DFT results

[WC] Pd₂Cu₃ [C2/m, monoclinic]: electronic density of states near the Fermi level (within about 0.4 eV) = 0.409 states/eV per atom
[MGGAC] VPt₂Se₄Te₂ [C2/m, monoclinic], neutral Cu at an interstitial site, 27 atoms/cell: electronic density of states near the Fermi level (within about 0.4 eV) = 0.248 states/eV per atom, spin polarisation of the electronic states near the Fermi level = 28.45 %, net spin magnetisation per cell = 5.46 μ_B, max. atomic spin moment m_s = 1.883 μ_B
[r²SCAN+SOC] RhSn₂ [Fm3̄m, cubic], substitutional Sb impurity at the Sn site, substitution level 1/16: electronic density of states near the Fermi level (within about 0.4 eV) = 0.336 states/eV per atom
[vdW-DF2] LaY3Co2In2 [Cm]: electronic density of states near the Fermi level (within about 0.4 eV) = 0.772 states/eV per atom
[LDA] Ba4PtPdBr2 [P2/m], neutral Ba vacancy (next to 3 Br, 1 Pd and 2 Pt), 32-atom cell: electronic density of states near the Fermi level (within about 0.4 eV) = 0.492 states/eV per atom
[PBEsol] CoCu₂Al₄ [C2/m, monoclinic]: electronic density of states near the Fermi level (within about 0.4 eV) = 0.554 states/eV per atom
[r2SCAN] ScTi₃As₂ [I4mm, tetragonal], neutral Sc monovacancy, 30 atoms/cell: electronic density of states near the Fermi level (within about 0.4 eV) = 0.903 states/eV per atom
[HSE06] NbV₂Ga₂ [P4/mbm, tetragonal]: electronic density of states near the Fermi level (within about 0.4 eV) = 0.393 states/eV per atom
[PBEsol] CuF₃ [Im3̄, cubic]: electronic density of states near the Fermi level (within about 0.4 eV) = 0.440 states/eV per atom
[LDA] TaMoS₃Se [R3m, rhombohedral], substitutional Te impurity at the Se site, substitution level 1/4: electronic density of states near the Fermi level (within about 0.4 eV) = 0.389 states/eV per atom
[LDA] BaAg₂ [Cmmm, orthorhombic] (remark: doubtful): electronic density of states near the Fermi level (within about 0.4 eV) = 0.393 states/eV per atom
[HSE06] Ta2WSe4Te2 [P3m1], P substituting for Te (site 1 of 2), 1 in 8 (remark: doubtful: the cells may differ in a second way, such as a distortion that only some of them made, so their differences needn't come from the stated change): electronic density of states near the Fermi level (within about 0.4 eV) = 0.368 states/eV per atom